* amorphous InGaZnO4 (cooled at 270 K/ps), Ga atom (bonded to 4 O; 3.42 Å from the defect) at interstitial H (charge +1; as a hydroxyl; nearest metals Zn at 2.6 Å, In at 2.6 Å, In at 2.7 Å, Ga at 3.4 Å and Ga at 3.4 Å): LAK on r2SCAN geometries (remark: such values missed their lab check; a learned potential made the glass) ⁷¹Ga NMR quadrupolar coupling parameter C_Q -19.7 MHz